## (100)-oriented tetragonal Mn1 P1 Pd1 surface (P4/nmm, no. 129), 9.1 Å thin film
DFT-LDA results
calculated band gap: 0.00 eV

## (101̄1)-oriented trigonal BaSi₂ surface, 11.6 Å thin film
GGA-PBEsol results
calculated band gap: 0.00 eV
measured: bulk BaSi2 (Pnma): band gap = 1.3 eV

## (110)-oriented tetragonal O1 Se1 Zn2 surface (I4̄2d, no. 122), 3.6 Å thin film
r²SCAN results
calculated band gap: 2.98 eV

## (112̄0)-oriented rhombohedral Hf2 N4 V1 Zr1 surface (R3m, no. 160), 4.7 Å thin film
HSE results
calculated band gap: 0.00 eV

## (101)-oriented tetragonal Ni2 Sc1 Zr2 surface (P4/mbm, no. 127), 10.4 Å thin film
HSE results
calculated band gap: 0.00 eV

## hexagonal Ge3 Ru1 Sr1 (P6₃/mmc, no. 194)
HSE results
calculated band gap: 0.00 eV

## (100)-oriented tetragonal Rh8 W1 surface (I4/mmm, no. 139), 8.1 Å thin film
GGA-PBEsol results
calculated band gap: 0.00 eV

## HfZrTi2S4Se4 (C2/m)
TPSS results
calculated band gap: 0.00 eV

## (010)-oriented orthorhombic Ge1 Hf1 Ni1 surface (Pnma, no. 62), 5.7 Å thin film
r2SCAN+rVV10 results
calculated band gap: 0.00 eV

## monoclinic Cu1 In2 Pd8 (C2/m, no. 12)
r2SCAN+SOC results
calculated band gap: 0.00 eV

## rhombohedral Ga3 Hf2 W1 (R3̄m, no. 166)
HISS results
calculated band gap: 0.00 eV

## orthorhombic ordered Rb₀.₅Li₀.₅Cl (Cmcm, no. 63)
HLE16 results
calculated band gap: 7.59 eV

## Ge6 Ta2 Ti1, film with its surfaces parallel to the (001) planes, t_film ≈ 14 Å, surface ∥ parent {0001}_hex, Mo replacing the outermost Ta
HSE results
calculated band gap: 0.00 eV

## (010)-oriented monoclinic Ba3 Cu2 Pd2 surface (C2/m, no. 12), 8.7 Å thin film
HSE results
calculated band gap: 0.00 eV

## (110)-oriented cubic Ag1 Mg1 P1 surface (F4̄3m, no. 216), 8.6 Å thin film
HSE12s results
calculated band gap: 0.80 eV

## (101̄0)-oriented trigonal C1 N2 Zr6 surface (P3̄1m, no. 162), 19.6 Å thin film
r²SCAN results
calculated band gap: 0.00 eV

## HgMgTe2 (R3m), (11-20) surface, 9.2 Å film
HSE06@PBE results
calculated band gap: 1.97 eV

## trigonal ordered Cs₀.₅K₀.₅CdSb (P3̄m1, no. 164)
HSE results
calculated band gap: 0.69 eV

## (101̄0)-oriented trigonal Co2 La6 Rh1 surface (P3̄1m, no. 162), 12.1 Å thin film
r²SCAN results
calculated band gap: 0.00 eV

## Na2TlPS4 (I-42m)
DFT-LDA results
calculated band gap: 2.56 eV

## (110)-oriented tetragonal Co3 Ga2 V1 surface (P4/mmm, no. 123), 3.8 Å thin film
GGA-PBEsol results
calculated band gap: 0.00 eV

## trigonal Al1 B1 N1 P1 (P3m1, no. 156)
GW (G₀W₀@PBEsol) results
calculated band gap: 2.19 eV

## tetragonal Pt1 Rh1 (I4₁/amd, no. 141)
HSE12s results
calculated band gap: 0.00 eV

## trigonal ordered KHgAs₀.₅Sb₀.₅ (P3m1, no. 156)
PBEsol+D3(BJ) results
calculated band gap: 0.00 eV